Simulation summary

| Compound | Space group | Method | Computed least direct gap [eV] |
|---|---|---|---|
| Si₂CS₂ | I4̄m2 | HSE06 hybrid DFT | 2.04 |